{"formula": "Tl2Co3ScF12", "sg": "C2/m", "xc": "r2SCAN+U", "occupation n_6s per Tl atom": 1.9, "EF-referenced center of mass of the occupied Tl 6s partial DOS [eV]": -3.35, "occupation n_6p per Tl atom": 0.3, "EF-referenced center of mass of the occupied Tl 6p partial DOS [eV]": -3.96, "occupation n_3d per Co atom": 6.9, "EF-referenced center of mass of the occupied Co 3d partial DOS [eV]": -3.56}
{"formula": "HfCu2Ga3", "sg": "Cmmm", "xc": "DFT (r2SCAN)", "occupation n_5d per Hf atom": 3.4, "EF-referenced center of mass of the occupied Hf 5d partial DOS [eV]": -2.52, "occupation n_3d per Cu atom": 9.7, "EF-referenced center of mass of the occupied Cu 3d partial DOS [eV]": -3.35, "occupation n_4s per Ga atom": 1.1, "EF-referenced center of mass of the occupied Ga 4s partial DOS [eV]": -6.85}
{"formula": "Au4GaSn5", "sg": "Immm", "xc": "DFT (r2SCAN)", "occupation n_5s per Sn atom": 1.7, "EF-referenced center of mass of the occupied Sn 5s partial DOS [eV]": -6.95, "occupation n_5p per Sn atom": 2.5, "EF-referenced center of mass of the occupied Sn 5p partial DOS [eV]": -3.23}
{"formula": "SrRhCuSb2", "sg": "P4/nmm", "xc": "DFT (r2SCAN)", "occupation n_4d per Rh atom": 8.6, "EF-referenced center of mass of the occupied Rh 4d partial DOS [eV]": -2.65, "occupation n_3d per Cu atom": 9.8, "EF-referenced center of mass of the occupied Cu 3d partial DOS [eV]": -2.94, "occupation n_5s per Sb atom": 1.7, "EF-referenced center of mass of the occupied Sb 5s partial DOS [eV]": -9.81}
{"formula": "V12AlAs3", "sg": "Pmmm", "xc": "DFT (r2SCAN)", "occupation n_3d per V atom": 4.1, "EF-referenced center of mass of the occupied V 3d partial DOS [eV]": -1.46, "occupation n_3p per Al atom": 2.6, "EF-referenced center of mass of the occupied Al 3p partial DOS [eV]": -2.44, "occupation n_4s per As atom": 1.5, "EF-referenced center of mass of the occupied As 4s partial DOS [eV]": -12.45}
{"formula": "KCu2TaS4", "sg": "Ama2", "xc": "DFT (r2SCAN)", "occupation n_3p per K atom": 6.0, "DOS-weighted average of E − E_VBM over occupied K 3p states [eV]": -14.04, "occupation n_3d per Cu atom": 9.7, "DOS-weighted average of E − E_VBM over occupied Cu 3d states [eV]": -2.10, "occupation n_5d per Ta atom": 3.9, "occupation n_3p per S atom": 4.7}
{"formula": "TiSe2", "sg": "P63mc", "xc": "r2SCAN+rVV10", "occupation n_3d per Ti atom": 2.7, "EF-referenced center of mass of the occupied Ti 3d partial DOS [eV]": -3.05, "occupation n_4p per Se atom": 4.5, "EF-referenced center of mass of the occupied Se 4p partial DOS [eV]": -3.03}
{"formula": "Sr2EuSe3", "sg": "P-3m1", "xc": "r2SCAN+rVV10", "occupation n_5d per Eu atom": 1.4, "occupation n_4f per Eu atom": 6.9, "EF-referenced center of mass of the occupied Eu 4f partial DOS [eV]": -0.17, "occupation n_4p per Se atom": 5.1, "EF-referenced center of mass of the occupied Se 4p partial DOS [eV]": -3.56}
{"formula": "LaRhF6", "sg": "R-3", "xc": "DFT (r2SCAN)", "occupation n_5d per La atom": 0.8, "DOS-weighted average of E − E_VBM over occupied La 5d states [eV]": -4.73, "occupation n_4f per La atom": 0.2, "DOS-weighted average of E − E_VBM over occupied La 4f states [eV]": -3.84, "occupation n_4d per Rh atom": 7.0, "DOS-weighted average of E − E_VBM over occupied Rh 4d states [eV]": -1.73}
{"formula": "Cs4NaNp3O12", "sg": "I4/mmm", "xc": "r2SCAN+U", "occupation n_2p per O atom": 4.6, "DOS-weighted average of E − E_VBM over occupied O 2p states [eV]": -2.00}
{"formula": "C26H29NO6", "sg": "P1", "xc": "r2SCAN+rVV10", "occupation n_2p per C atom": 2.8, "DOS-weighted average of E − E_VBM over occupied C 2p states [eV]": -5.34, "occupation n_1s per H atom": 0.6, "DOS-weighted average of E − E_VBM over occupied H 1s states [eV]": -6.06, "occupation n_2p per O atom": 4.7, "DOS-weighted average of E − E_VBM over occupied O 2p states [eV]": -4.21}
{"formula": "NiPtZn2", "sg": "Pmmn", "xc": "DFT (r2SCAN)", "occupation n_3d per Ni atom": 9.1, "EF-referenced center of mass of the occupied Ni 3d partial DOS [eV]": -1.52, "occupation n_5d per Pt atom": 9.3, "EF-referenced center of mass of the occupied Pt 5d partial DOS [eV]": -3.74, "occupation n_3d per Zn atom": 10, "EF-referenced center of mass of the occupied Zn 3d partial DOS [eV]": -7.49}
{"formula": "KUI2Br8", "sg": "P-1", "xc": "r2SCAN+rVV10", "occupation n_3p per K atom": 6.0, "DOS-weighted average of E − E_VBM over occupied K 3p states [eV]": -12.62, "occupation n_6d per U atom": 2.5, "occupation n_5f per U atom": 2.8, "DOS-weighted average of E − E_VBM over occupied U 5f states [eV]": -1.23, "occupation n_5p per I atom": 4.9}
{"formula": "C14H9CuN6S", "sg": "Ama2", "xc": "r2SCAN+rVV10", "occupation n_3d per Cu atom": 9.6, "DOS-weighted average of E − E_VBM over occupied Cu 3d states [eV]": -1.16, "occupation n_2p per C atom": 2.4, "DOS-weighted average of E − E_VBM over occupied C 2p states [eV]": -6.32, "occupation n_2p per N atom": 3.4, "DOS-weighted average of E − E_VBM over occupied N 2p states [eV]": -5.19}
{"formula": "Tl2CrO4", "sg": "Pnma", "xc": "DFT (r2SCAN)", "occupation n_2p per O atom": 4.7, "DOS-weighted average of E − E_VBM over occupied O 2p states [eV]": -2.40}
{"formula": "GdMgAg2", "sg": "Fm-3m", "xc": "DFT (r2SCAN)", "occupation n_5d per Gd atom": 2.7, "EF-referenced center of mass of the occupied Gd 5d partial DOS [eV]": -1.92, "occupation n_4f per Gd atom": 7.0, "EF-referenced center of mass of the occupied Gd 4f partial DOS [eV]": -5.64, "occupation n_4d per Ag atom": 9.8, "EF-referenced center of mass of the occupied Ag 4d partial DOS [eV]": -5.11}